DFT results

nitrogen-on-oxygen substitutional defect in InGaZnO4 (amorphous, 270 K/ps cooling), on the oxygen site formerly bound to gallium at 1.90 Å, zinc at 1.98 and 2.05 Å and indium at 2.19 Å | HSE06 (relaxed in HSE06) (remark: a learned potential made the glass; not checked against measurements, and a related check on crystals missed; the RPA puts such levels lower in energy; one site in one model) | transition level below conduction band (+1/-1) 0.85 eV